Computed values

We ran DFT-r2SCAN on the (001) face of carobbiite (potassium fluoride) (10.8-Å-thick slab) and found that its electron affinity χ is 0.40 eV.